{"formula": "Cr₄OF₁₁", "sg": "P1", "xc": "r²SCAN+U and HSE06", "maximum thickness-shear electromechanical coupling coefficient k² [%]": 0.1, "largest effective e31 of a substrate-clamped film [C/m²]": 0.06, "maximum harvesting FOM (e31,f)²/(ε_0ε_r) [GPa]": 0.06}
{"formula": "monoclinic gallium(III) sulfide", "sg": "Cc", "xc": "r2SCAN meta-GGA", "maximum thickness-shear electromechanical coupling coefficient k² [%]": 0.9, "largest effective e31 of a substrate-clamped film [C/m²]": 0.19, "maximum harvesting FOM (e31,f)²/(ε_0ε_r) [GPa]": 0.5}
{"formula": "GaAlSe₃", "sg": "Cc", "xc": "r²SCAN+rVV10 and r²SCAN", "maximum thickness-shear electromechanical coupling coefficient k² [%]": 0.5, "largest effective e31 of a substrate-clamped film [C/m²]": 0.15, "maximum harvesting FOM (e31,f)²/(ε_0ε_r) [GPa]": 0.28}
{"formula": "Zn2Co3O8", "sg": "P63mc", "xc": "r²SCAN+U and HSE06", "maximum thickness-shear electromechanical coupling coefficient k² [%]": 0.1, "largest effective e31 of a substrate-clamped film [C/m²]": 0.21, "maximum harvesting FOM (e31,f)²/(ε_0ε_r) [GPa]": 0.55}
{"formula": "BaLaNiNbO₆", "sg": "P1", "xc": "r²SCAN+U and HSE06", "maximum thickness-shear electromechanical coupling coefficient k² [%]": 2.9, "largest effective e31 of a substrate-clamped film [C/m²]": 0.82, "maximum harvesting FOM (e31,f)²/(ε_0ε_r) [GPa]": 2.1}
{"formula": "AgZn₂AlSe₄", "sg": "I-42m", "xc": "r2SCAN meta-GGA", "maximum thickness-shear electromechanical coupling coefficient k² [%]": 0.4, "largest effective e31 of a substrate-clamped film [C/m²]": 0.10, "maximum harvesting FOM (e31,f)²/(ε_0ε_r) [GPa]": 0.1}
{"formula": "ordered In₀.₅Al₀.₅P", "sg": "I-42d", "xc": "r2SCAN meta-GGA", "maximum thickness-shear electromechanical coupling coefficient k² [%]": 0.0, "largest effective e31 of a substrate-clamped film [C/m²]": 0.04, "maximum harvesting FOM (e31,f)²/(ε_0ε_r) [GPa]": 0}
{"formula": "C₃H₅CdNO₂S", "sg": "P2₁2₁2₁", "xc": "r²SCAN+rVV10 and r²SCAN", "maximum thickness-shear electromechanical coupling coefficient k² [%]": 0.4, "largest effective e31 of a substrate-clamped film [C/m²]": 0.10, "maximum harvesting FOM (e31,f)²/(ε_0ε_r) [GPa]": 0.12}
{"formula": "orthorhombic cadmium diphosphide", "xc": "r2SCAN meta-GGA", "maximum thickness-shear electromechanical coupling coefficient k² [%]": 0.1, "largest effective e31 of a substrate-clamped film [C/m²]": 0.09, "maximum harvesting FOM (e31,f)²/(ε_0ε_r) [GPa]": 0.1}
{"formula": "ordered Hg₀.₅Zn₀.₅S", "sg": "Pmc2₁", "xc": "r2SCAN meta-GGA", "maximum thickness-shear electromechanical coupling coefficient k² [%]": 3.7, "largest effective e31 of a substrate-clamped film [C/m²]": 0.56, "maximum harvesting FOM (e31,f)²/(ε_0ε_r) [GPa]": 2.5}
{"formula": "Zn₂GaTaN₄", "sg": "Pmn2₁", "xc": "r2SCAN meta-GGA", "maximum thickness-shear electromechanical coupling coefficient k² [%]": 2.4, "largest effective e31 of a substrate-clamped film [C/m²]": 0.62, "maximum harvesting FOM (e31,f)²/(ε_0ε_r) [GPa]": 3.4}
{"formula": "MgTiRhGa", "sg": "F-43m", "xc": "r2SCAN meta-GGA", "maximum thickness-shear electromechanical coupling coefficient k² [%]": 1.2, "largest effective e31 of a substrate-clamped film [C/m²]": 0.64, "maximum harvesting FOM (e31,f)²/(ε_0ε_r) [GPa]": 1.2}
{"formula": "wurtz-stannite Li₂CdSnS₄", "xc": "r2SCAN meta-GGA", "maximum thickness-shear electromechanical coupling coefficient k² [%]": 4.6, "largest effective e31 of a substrate-clamped film [C/m²]": 0.34, "maximum harvesting FOM (e31,f)²/(ε_0ε_r) [GPa]": 1.6}
{"formula": "TiFeRhAl", "sg": "F-43m", "xc": "r2SCAN meta-GGA", "maximum thickness-shear electromechanical coupling coefficient k² [%]": 0.9, "largest effective e31 of a substrate-clamped film [C/m²]": 0.82, "maximum harvesting FOM (e31,f)²/(ε_0ε_r) [GPa]": 1.4}